DFT results

the gas-phase reaction Fe(C6H6)(dmbd) → Fe(dmbd) + C6H6, dmbd: 2,3-dimethylbutadiene
functional: PBE0-D3(BJ)
shortest Fe-C distance to the leaving ligand in the reactant: 2.055 Å
longest Fe–C distance to the leaving group in the reactant: 2.076 Å
Wiberg-Mayer bond order to the leaving group (total): 1.82
net charge on the dissociating ligand in the undissociated reactant from Bader analysis: -0.24 e
electronic dissociation energy with fragments kept at their geometries in the reactant: 240 kJ/mol

gas-phase reaction Fe(iPrCp)2 → Fe(iPrCp) + iPrCp
functional: PBE0-D3(BJ)
shortest Fe-C distance to the leaving ligand in the reactant: 2.032 Å
longest Fe–C distance to the leaving group in the reactant: 2.052 Å
Wiberg-Mayer bond order to the leaving group (total): 1.64
net charge on the dissociating ligand in the undissociated reactant from Bader analysis: -0.39 e
electronic dissociation energy with fragments kept at their geometries in the reactant: 496 kJ/mol

the gas-phase reaction Fe(cod)(CO)3 → Fe(CO)3 + cod, cod: 1,5-cyclooctadiene
functional: PBE0-D3(BJ)
shortest Fe-C distance to the leaving ligand in the reactant: 2.097 Å
longest Fe–C distance to the leaving group in the reactant: 2.187 Å
Wiberg-Mayer bond order to the leaving group (total): 1.35
net charge on the dissociating ligand in the undissociated reactant from Bader analysis: -0.13 e
electronic dissociation energy with fragments kept at their geometries in the reactant: 345 kJ/mol

gas-phase reaction Fe(C6H6)(C4H6) → Fe(C6H6) + butadiene, C4H6: butadiene
functional: PBE0-D3(BJ)
shortest Fe-C distance to the leaving ligand in the reactant: 1.989 Å
longest Fe–C distance to the leaving group in the reactant: 2.044 Å
Wiberg-Mayer bond order to the leaving group (total): 1.97
net charge on the dissociating ligand in the undissociated reactant from Bader analysis: -0.53 e
electronic dissociation energy with fragments kept at their geometries in the reactant: 408 kJ/mol